Computed values

| compound | symmetry | case | theory | remark | DOS within ~0.2 eV of E_F [states/eV per atom] |
|---|---|---|---|---|---|
| fluorite-type NiSi2(110) surface | - | 7.6-Å-thick slab | DFT-r2SCAN | - | 0.229 |
| cubic NbRu2Ti(110) surface | No. 225 | 8.7-Å-thick slab | DFT-PBE | doubtful | 0.717 |
| trigonal AgCuAl3(11-20) surface | No. 156 | 6.3-Å-thick slab | DFT-r2SCAN | - | 0.257 |
| monoclinic HfTi2 | No. 12 | - | DFT (LDA) | - | 1.133 |